DFT results

HSE06+SOC run on ordered Hg0.5Cd0.5Te (space group I-42d), free holes finished: Seebeck coefficient at 900 K (doping 1e+18 per cm³) = 27 μV/K, Seebeck coefficient at 900 K (doping 1e+19 per cm³) = 378 μV/K, Seebeck coefficient at 900 K (doping 1e+20 per cm³) = 210 μV/K, Seebeck coefficient at 900 K (doping 1e+21 per cm³) = 81 μV/K
r²SCAN run on Ag6AlF12 (space group R-3) finished: formation energy = -1.8 eV/atom